Simulation summary

Calculations on Li on Ga's site next to Mn on Ga's site in wurtzite GaN in P63mc (charge -2, spin 2, about Cs symmetry, nucleus: Li with 4 N at 2.02 to 2.16 Å, part of the defect, 3.07 Å from the atom with the most spin) with PBEsol on HSE06 geometries yield a ⁷Li isotropic hyperfine coupling constant of 0.19 MHz, an axial component b of the ⁷Li hyperfine tensor (A∥ = A_iso + 2b) of 0.98 MHz, a CQ(⁷Li) of -0.10 MHz and a net spin within the atom's Voronoi cell of 0.001 electrons.
Calculations on an O atom (neighbours Ga at 1.91 Å (which has 4 O), Ga at 1.94 Å (5 O), Ga at 2.02 Å (4 O), Zn at 2.35 Å (4 O)) in amorphous Ga-Zn oxide (Ga:Zn = 1:2) (defect-free, quenched sample 7, rearranged to a lower form, 1 eV broadening, energy scale calibrated to ZnO's measured peak) with r2SCAN with half a core hole (remark: not checked against measurements; a learned potential made the glass) yield an O K-edge absorption intensity at the top of peak 1 of 3 (as a cross section) of 1.17 Mb, a cross section at the 2nd of 3 maxima in the O K-edge NEXAFS of 1.33 Mb and an O K-edge XAS peak height (absolute cross section, 3rd of 3 peaks) of 0.46 Mb.
With r2SCAN+rVV10, we obtain for the reaction S-S + CH3OH → S-OCH3 + H-S of one molecule with one S-S bond in amorphous phase of GeS2 (at one 2.06 Å bond picked for a low transition state, with the attacked S bonded to 1 S and 1 Ge, and the leaving S to 1 S and 1 Ge at an angle of 93° to the bond) (remark: not checked against measurements; a learned potential made the glass) an E(pre-reaction complex) − E(empty glass) − E(free molecule) of -0.23 eV.
Calculations on Pd_i in Al7BN8 in #8 (an ordered alloy) with DD-RSH-CAM (remark: this charge state isn't settled) yield a shortest Pd–N separation, defect charge +4 of 2.02 Å, a shortest Pd–N separation, defect charge +2 of 2.01 Å, a shortest Pd–B separation, defect charge +1 of 1.92 Å, a shortest Pd–B separation, defect charge 0 of 1.87 Å, a shortest Pd–B separation, defect charge -1 of 1.93 Å and a shortest Pd–B separation, defect charge -3 of 1.93 Å.
With r2SCAN on r2SCAN+rVV10 geometries, we obtain for reacted SF4 (split into S (on Mo) and 4 × F (on Mo)) on bare Mo(110) slab (coverage 0.89 per nm²) (remark: other products may be lower) a work function with the adsorbate present of 4.79 eV.
Calculations on Fe on Si's site in 3C-SiC in F-43m (3C polytype, charge +2, spin 1, about Td symmetry, nucleus: Fe with 4 C at 1.91 Å, part of the defect and with the most spin) with PBEsol on HSE06 geometries (remark: may be spin-contaminated) yield a net spin within the atom's Voronoi cell of 1.703 electrons.
Calculations on the Y_Hf-C_O complex in HfZrO4 in #7 (polar orthorhombic phase, Hf and Zr in alternate (001) planes, charge -1, on the O site with 2 Hf at 2.12 to 2.24 Å and 2 Zr at 2.15 to 2.26 Å) with r²SCAN yield a QTAIM charge of a single O atom 2.8 Å away from the defect centre of -1.35 e, a QTAIM charge of a single Zr atom 2.9 Å away from the defect centre of 2.56 e, a QTAIM charge of a single O atom 2.9 Å away from the defect centre of -1.36 e, a QTAIM charge of a single O atom 3.0 Å away from the defect centre of -1.33 e, a QTAIM charge of a single O atom 3.1 Å away from the defect centre of -1.32 e and a QTAIM charge of a single O atom 3.2 Å away from the defect centre of -1.33 e.
With HSE06-D3(BJ)//r2SCAN+rVV10, we obtain for the reaction O-H* + O-SiH3* → (O)2SiH2* + H2 (later ligand exchange; following O-H* + SiH3(NiPr2) → O-SiH3* + HNiPr2; the grafted Si is bonded to one O of the surface) on hydroxylated monoclinic HfO2(001), with 7.6 bridging OH per nm² (1.06 nm² cell) (remark: r2SCAN+rVV10 missed its lab check on barriers; may be largely strain) an Ea of 0.85 eV and an E(TS) − E(adsorbed products) of 0.83 eV.
With DFT-LDA, we obtain for polar orthorhombic (Pca21) Hf0.25Zr0.75O2 with Al on 12.5% of the cation sites and compensating vacancies on 3.12% of the O sites (stress-free, one quasi-random Zr21Hf7Al4O62 cell) (remark: a more distorted form of the stress-free polar phase is lower) an average low-frequency dielectric constant at constant strain of 26.1, a low-frequency dielectric constant along [100], the long axis, at constant strain of 20.3, a low-frequency dielectric constant along [010], clamped cell of 25.8 and an εcc(0) at fixed strain, c being the polar axis of 32.1.
Calculations on the reactant complex of the gas-phase oxidative addition Ir(acac)(CO) + HBr → IrH(acac)Br(CO) (singlet; acac: acetylacetonate) with ωB97X-D3(BJ) yield a Br–H separation for the bond that undergoes scission in the reaction of 1.43 Å, a Mayer bond order of the Br–H bond broken in the reaction of 0.93, a r(Ir–Br) for the bond made in the reaction of 2.45 Å, a MBO(Ir–Br) for the bond formed during the reaction of 0.54, a r(Ir–H) for the bond made in the reaction of 2.93 Å and a MBO(Ir–H) for the bond formed during the reaction of 0.00.
Calculations on a surface Si atom (bonded to 3 Si, and to In of the adsorbate; 1.1 Å below the adsorbate-free surface's top heavy atom) beside reacted InMe3 (split into CH3In (on Si) and 2 × CH3 (on Si)) on bare Si(111), with adatoms and rest atoms (2×2) (coverage 0.65 per nm²) with r2SCAN on r2SCAN+rVV10 geometries (remark: the real surface's full reconstruction is left out; other products may be lower) yield a Bader charge on Si in the ground state of -0.05 e and a Bader charge on Si in the core-hole state, including the charge of the hole of -1.31 e.
Calculations on HfHNF* → HfHF* + N* on the Hf/N-terminated HfN(100) surface with r2SCAN+rVV10//rev-vdW-DF2 (remark: the same calculation in rev-vdW-DF2 missed its lab check) yield an activation energy from the adsorbed reactant of 3.18 eV.
With r2SCAN+rVV10, we obtain for the band of the Si-O stretch of O bonded to Si and two Y (one mode per cell) at the reacting site after the step O-H* + SiMe3(NMe2) → O-SiMe3* + HNMe2 on hydroxylated (111) facet of bixbyite-structured Y2O3 with 3.1 bridged OH groups/nm² (1.9 nm² cell) (remark: the product may have lower forms) an average length of the stretching bonds of 1.627 Å, a longitudinal Cartesian force constant between the bonded atoms of 26.9 eV/Å² and a proportion of the band due to the named motion of 78 %.
With optB88-vdW//rev-vdW-DF2, we obtain for SiHCl3(a) → SiHCl2(a) + Cl(a) on Si-terminated t-MoSi2(112) predosed to a coverage of 5.6 I atoms/nm² (1.24 nm² cell) (remark: the same calculation in rev-vdW-DF2 missed its lab check on clean surfaces' barriers; the barrier may be too high, as the path starts above the reactants' lowest state; the surface itself rearranges; the layer rearranges into a higher form than its reference, and a lower one may exist; the search may have missed a lower arrangement of the layer; it binds differently on the clean surface) a transition-state destabilisation relative to the clean surface, both energies referenced to the gas (positive = less stable) of 1.12 eV.
With r²SCAN, we obtain for interstitial hydrogen (H_i) diffusion in Ta in #136 (at the highest saddle for diffusion in three dimensions, H next to 3 Ta) a lower vibrational energy ħω of H perpendicular to the migration path (host atoms fixed) of 220 meV and a ħω of H (stiffer of two modes perpendicular to the path, fixed host) of 238 meV.
Calculations on the reaction Ta(NH3)Cp(CO)4* → Ta(NH3)Cp(CO)3* + CO* on N-terminated ε-TaN(10-11) with RPBE//rev-vdW-DF2 yield an activation energy from the adsorbed reactant of 0.17 eV.